Simulation summary

Calculations on La$_2$Cu$_2$Sn in Cmmm, orthorhombic with DFT-r2SCAN yield an E$_f$ of -0.47 eV/atom.

With DFT-r2SCAN, we obtain for SrCu2O2 in I41/amd an E$_f$ of -1.52 eV/atom.

Calculations on Ca$_3$AgZn in P2$_1$/m, monoclinic with DFT-r2SCAN yield an E$_f$ of -0.23 eV/atom.

Calculations on Bi2O2(TeO3) in Aem2 with HSE06+D3 yield an E$_f$ of -1.17 eV/atom.

With r2SCAN+rVV10, we obtain for Ru$_2$Al$_3$ in I4/mmm, tetragonal an E$_f$ of -0.75 eV/atom.

With r2SCAN+rVV10, we obtain for YBiTe in P4/nmm an E$_f$ of -1.20 eV/atom.

With rev-vdW-DF2, we obtain for ReOsC in P6$_3$mc, hexagonal an E$_f$ of 0.17 eV/atom.

With DFT-r2SCAN, we obtain for BaCeN$_2$ in P6$_3$/mmc, hexagonal an E$_f$ of -1.28 eV/atom.